First-principles data

compound	space group	system	functional	result
Au7Rb4Sn2	R-3m, no. 166	(10-11)-oriented surface, top layer half a layer of Au, then RbAu	r²SCAN	surface relaxation Δz of the outer Au atoms (relative to the slab center, outward positive) -0.57 Å
Ba2S4Zr	I4/mmm, no. 139	(001)-oriented surface, top layer S, then Ba	r2SCAN+rVV10	surface relaxation Δz of the outer S atoms (relative to the slab center, outward positive) 0.02 Å
BCaNi4	P6/mmm, no. 191	(10-11)-oriented surface, top layer half a layer of Ca, then Ni	r²SCAN	surface relaxation Δz of the outer Ca atoms (relative to the slab center, outward positive) 0.15 Å
SSeZn2	P3m1, no. 156	(11-20)-oriented surface, top layer SSeZn2, then SSeZn2	r²SCAN	surface relaxation Δz of the outer Se atoms (relative to the slab center, outward positive) 0.28 Å; surface relaxation Δz of the outer S atoms (relative to the slab center, outward positive) -0.04 Å
Ba2La2NiO12Te2	R-3, no. 148	(10-17)-oriented surface, top layer O, then O, half a layer of Ni, BaLa, TeO, O and O	r2SCAN+U	surface relaxation Δz of the outer O atoms (relative to the slab center, outward positive) -0.11 Å
O4TaY	P21/c, no. 14	(010)-oriented surface, top layer O, then O and YTa	r²SCAN	surface relaxation Δz of the outer O atoms (relative to the slab center, outward positive) -0.11 Å
NbPdSi	Pnma, no. 62	(001)-oriented surface, top layer Pd, then Si	r²SCAN	surface relaxation Δz of the outer Pd atoms (relative to the slab center, outward positive) -0.12 Å
CaPtSi	P213, no. 198	(100)-oriented surface, top layer Pt, then Ca	r²SCAN	surface relaxation Δz of the outer Pt atoms (relative to the slab center, outward positive) -0.97 Å
MnO8Sb2Ti	Cmmm, no. 65	(130)-oriented surface, top layer half a layer of Sb, then 2 O	r2SCAN+U	surface relaxation Δz of the outer Sb atoms (relative to the slab center, outward positive) -0.30 Å
BaScCo4P4	P4/mmm	(001) surface, ending in half a plane of Ba over P	r²SCAN	surface relaxation Δz of the outer Ba atoms (relative to the slab center, outward positive) -0.29 Å
HfZn5Zr4	P4/mmm, no. 123	(101)-oriented surface, top layer ZrZn, then ZrZn and HfZn	r²SCAN	surface relaxation Δz of the outer Zr atoms (relative to the slab center, outward positive) -0.20 Å; surface relaxation Δz of the outer Zn atoms (relative to the slab center, outward positive) -0.04 Å
O3S4Sr3V2	P63, no. 173	(12-30)-oriented surface, top layer Sr (out of Sr2O), then O, S, O (out of OS), S (out of OS), VS, SrO (out of Sr2O) and S	r²SCAN	surface relaxation Δz of the outer Sr atoms (relative to the slab center, outward positive) -0.33 Å
C4NiSc3	Immm, no. 71	(112)-oriented surface, top layer C, then Sc	r²SCAN	surface relaxation Δz of the outer C atoms (relative to the slab center, outward positive) -0.36 Å
Ba5Si3	P4/ncc, no. 130	(100)-oriented surface, top layer Ba, then Ba and Si	r²SCAN	surface relaxation Δz of the outer Ba atoms (relative to the slab center, outward positive) -0.24 Å
MgP2	P43212, no. 96	(100)-oriented surface, top layer P, then P and Mg	r²SCAN	surface relaxation Δz of the outer P atoms (relative to the slab center, outward positive) -0.43 Å
Cu2LiP2Y	P-3m1, no. 164	(0001)-oriented surface, top layer half a layer of Li, then Cu	r²SCAN	surface relaxation Δz of the outer Li atoms (relative to the slab center, outward positive) -0.15 Å
CaO6Sn2Sr	Pmn21, no. 31	(110)-oriented surface, top layer Sr (out of SrO), then O, O (out of SrO) and O	r²SCAN	surface relaxation Δz of the outer Sr atoms (relative to the slab center, outward positive) 0.00 Å
AuCu3-type In3Y	-	(110)-oriented surface, top layer half a layer of In, then YIn	r²SCAN	surface relaxation Δz of the outer In atoms (relative to the slab center, outward positive) -0.14 Å
EuRu2Ge2	I4/mmm	(103) surface, ending in Ru over Ge	r²SCAN	surface relaxation Δz of the outer Ru atoms (relative to the slab center, outward positive) -0.16 Å
CInZr3	Cmcm, no. 63	(010)-oriented surface, top layer half a layer of In, then 2 Zr	r²SCAN	surface relaxation Δz of the outer In atoms (relative to the slab center, outward positive) -0.09 Å
CeClTe	Pnma, no. 62	(101)-oriented surface, top layer CeTe, then Te	r2SCAN+rVV10	surface relaxation Δz of the outer Ce atoms (relative to the slab center, outward positive) -0.35 Å; surface relaxation Δz of the outer Te atoms (relative to the slab center, outward positive) 0.24 Å
Li5O5Ta	C2/m, no. 12	(110)-oriented surface, top layer half a layer of O, then Li	r²SCAN	surface relaxation Δz of the outer O atoms (relative to the slab center, outward positive) -0.04 Å
SnYb	P4/mmm, no. 123	(100)-oriented surface, top layer half a layer of Sn, then Yb	r²SCAN	surface relaxation Δz of the outer Sn atoms (relative to the slab center, outward positive) -0.43 Å
Ca3MgPd3	Cmcm	(001) surface, ending in half a plane of Mg over Pd	r²SCAN	surface relaxation Δz of the outer Mg atoms (relative to the slab center, outward positive) -0.04 Å